According to hybrid DFT (HSE06), a Si dangling bond (backed by three O) with added OH near the interface of nitrided SiO2 on Si(001) (d_int = 5.9 Å (in a-SiO2, from interface #1)) (remark: one site in one model; shallow levels aren't counted; a lower structure may be missing) has a stable charge q for EV ≤ EF ≤ EC of Si of 0.00 e.